crystal	space group	case	theory	calculated band gap [eV]
ScRuCo2C	P4/mmm	ε_biax = +1% in the (001) plane	PBEsol+SOC	0.00
ordered Zn0.5Hg0.5Se	P-4m2	-	SCAN0	1.57
PtNi2Ga	P4/mmm	-	HSE06	0.00
YAgSn2S4	P2/m	-2% uniaxial deformation along [001]	r²SCAN	0.61